## Cd5Se2Te3 (Imm2), (100) surface, 4.5 Å film
PBEsol+D3(BJ) results
EA: 3.4 eV

## C3Si2Zr (Pmm2), neutral interstitial H, 24-atom cell
DFT-r2SCAN results
maximum host-atom displacement Δr_max: 0.196 Å

## Ba6Au3SbAs2 (Immm)
DFT-HSE06 results
Hill shear modulus: 21.34 GPa
VRH-averaged elastic modulus E: 53.26 GPa
mixing energy relative to Ba2AuSb and Ba2AuAs in the Fm-3m structure: 0.745 meV/atom
Poisson's ratio (Voigt–Reuss–Hill average): 0.248
longitudinal wave velocity of the polycrystalline aggregate: 2.999 km s⁻¹
transverse wave speed c_T in a polycrystalline solid: 1.737 km s⁻¹

## PtPd3Ni4 (I4/mmm)
PET-OMat-S (machine-learned potential) results
remark: without LO-TO splitting
highest Γ-point phonon frequency: 238 cm^-1

## PbSnTe2 (lead tin telluride), (11-20)-oriented film, about 9 Å thick ({110} on the underlying cubic axes), with S for the outermost Te
DFT-r2SCAN results
valence band maximum below the vacuum level: 4.5 eV

## AlIn5P5Sb (P3m1), neutral In antisite on the P site (site 2 of 5), 48-atom cell
mBEEF results
remark: doubtful: the moment doesn't fit the electron count, so bands are partly filled on this k-mesh
calculated E_LUMO − E_HOMO: 0.000 eV

## HfAlC2 (hafnium aluminum carbide) (P4/mmm), Zn incorporated on the Al sublattice, 1 in 8
DFT-HSE06 results
DOS near E_F (about ±0.4 eV): 0.427 states/eV per atom

## Ba-Ag-Sn compound Ba3Ag2Sn2, (001)-oriented film, about 8 Å thick (on the ordered crystal's own axes), with In for the outermost Sn
DFT-PBEsol results
DOS near E_F (about ±0.2 eV): 1.170 states/eV per atom

## stannite CdCu2GeSe4 (I-42m), Rh incorporated on the Ge sublattice, 1 in 4
DFT-PBEsol results
ΔE_sub: 1.2 eV

## Ca-Ag-Zn compound Ca2Ag2Zn (C2/m)
DFT-PBEsol results
DOS near E_F (about ±0.4 eV): 0.535 states/eV per atom

## Hf6TiN7 (hafnium titanium nitride) (I4/mmm), C incorporated on the N sublattice (site 3 of 4), 7.14% C
MS0 results
DOS near E_F (about ±0.4 eV): 0.313 states/eV per atom

## PbZnSe2 (lead zinc selenide) (P6_3mc), free-standing 2D crystal, 1 layer
evGW0@PBEsol results
calculated smallest direct gap: 1.852 eV